First-principles data

Ti2N (space group P42/mnm), Ru on N's site by r2SCAN meta-GGA -> atomic magnetic moment of ruthenium 0.0 μB, trace of the relaxation volume tensor 19.7 Å^3, nearest Ru–Ti separation 2.27 Å
copper (space group Fm-3m, No. 225), Ru–Ru solute pair (both atoms on Cu lattice sites), 108-site supercell, 4.39 Å apart, on lattice sites 4.37 Å apart, sharing 2 host neighbours by r2SCAN meta-GGA -> atomic magnetic moment of ruthenium 0.00 μB
pentatitanium trisilicide (space group P6_3/mcm, No. 193), Ru diffusion via vacancies, on Ti's site, paired with a vacancy of Ti by r2SCAN meta-GGA -> transition-state ruthenium magnetic moment 0.06 μB, transition-state relaxation volume -3.3 Å^3, shortest Ru-Si interatomic distance at the saddle point 2.49 Å, shortest Ru-Ti interatomic distance at the saddle point 2.54 Å